Q: What does HSE06 give for the fluorine–magnesium complex (F_O–Mg_Hf) in ordered Hf0.5Zr0.5O2 in Pc (polar orthorhombic phase, Hf and Zr in alternate (001) planes, charge 0, spin 1/2, on the O site with 1 Hf and 2 Zr at a mean 2.11 Å, about C1 symmetry, nucleus: O with 2 Hf at 2.02 to 2.21 Å and 1 Zr at 2.17 Å, 2.6 Å from the atom with the most spin) (remark: this charge is never the stable one)?
A: The integrated p spin density inside the atomic PAW sphere is 0.062 electrons.

Task: estimate the HSE06 result for titanium incorporated on the hafnium sublattice in o-HfO2 in Pca2_1 (charge +1, spin 1/2, about C1 symmetry, nucleus: O with 2 Hf at 2.13 to 2.26 Å, 1 Ti at 2.14 Å and 1 O at 2.29 Å, with the most spin) (remark: a lower, rearranged state exists; the electron may be partly the host's own).
Answer: integrated p spin density inside the atomic PAW sphere 0.500 electrons

Q: What does HSE06 give for the carbon–carbon complex (C_Al–C_O) in alpha-Al2O3 in R-3c (charge 0, spin 1/2, about C1 symmetry, nucleus: O with 4 Al at 1.86 to 1.98 Å, 2.78 Å from the atom with the most spin)?
A: The integrated p spin density inside the atomic PAW sphere is 0.028 electrons.

Task: estimate the HSE06 result for the aluminum–gallium complex (Al_Zr–Ga_Zr) in monoclinic ZrO2 (charge -1, spin 1/2, about C1 symmetry, nucleus: O with 1 Al at 1.95 Å and 2 Zr at 2.04 to 2.05 Å, 2.38 Å from the atom with the most spin) (remark: this charge is never the stable one).
Answer: integrated p spin density inside the atomic PAW sphere 0.095 electrons

Q: What does HSE06 give for the calcium–scandium complex (Ca_Ga–Sc_Ga) in gallium nitride GaN (charge 0, spin 1/2, about C1 symmetry, nucleus: N with 4 Ga at 1.92 to 1.96 Å, 2.88 Å from the atom with the most spin)?
A: The integrated p spin density inside the atomic PAW sphere is 0.045 electrons.

Task: estimate the HSE06 result for Li on Al's site in wurtzite AlN in P63mc (charge +1, spin 3/2, about C3v symmetry, nucleus: N with 4 Al at 1.87 to 1.94 Å, 3.13 Å from the atom with the most spin).
Answer: integrated p spin density inside the atomic PAW sphere 0.020 electrons

Task: estimate the HSE06 result for the fluorine–fluorine complex (F_O–F_O) in sinoite (Si2N2O) (charge -1, spin 1/2, about Cs symmetry, nucleus: N with 3 Si at 1.72 to 1.77 Å, 1.77 Å from the atom with the most spin, mean of 2 alike) (remark: this charge is never the stable one).
Answer: integrated p spin density inside the atomic PAW sphere 0.018 electrons

Task: estimate the HSE06 result for Rh on Si's site in β-Si3N4 in P63/m (charge 0, spin 1/2, about Cs symmetry, nucleus: N with 3 Si at 1.72 Å, 4.41 Å from the atom with the most spin).
Answer: integrated p spin density inside the atomic PAW sphere 0.012 electrons

Task: estimate the HSE06 result for the copper–nitrogen complex (Cu_Zn–N_O) in zinc oxide ZnO (charge +3, spin 1/2, about Cs symmetry, nucleus: O with 1 N at 1.25 Å, 1.25 Å from the atom with the most spin) (remark: may be spin-contaminated).
Answer: integrated p spin density inside the atomic PAW sphere 0.364 electrons

Q: What does HSE06 give for selenium incorporated on the oxygen sublattice in beta-Ga2O3 (charge +3, spin 1/2, on the O site with 3 Ga at a mean 1.91 Å, about C1 symmetry, nucleus: O with 3 Ga at 1.87 to 2.00 Å, 2.57 Å from the atom with the most spin) (remark: this charge is never the stable one)?
A: The integrated p spin density inside the atomic PAW sphere is 0.123 electrons.

Q: What does HSE06 give for the zirconium–copper complex (Zr_Si–Cu_i) in quartz (SiO2) in P3_221 (charge 0, spin 1/2, about C1 symmetry, nucleus: O with 1 Si at 1.59 Å and 1 Zr at 1.99 Å, 2.69 Å from the atom with the most spin) (remark: this charge is never the stable one)?
A: The integrated p spin density inside the atomic PAW sphere is 0.056 electrons.

Q: What does HSE06 give for Y on Ge's site in alpha-quartz GeO2 in P3121 (charge +1, spin 1, about C1 symmetry, nucleus: O with 1 Ge at 1.81 Å and 1 Y at 2.44 Å, 2.91 Å from the atom with the most spin) (remark: a lower, rearranged state exists; the ground state is unsure)?
A: The integrated p spin density inside the atomic PAW sphere is 0.727 electrons.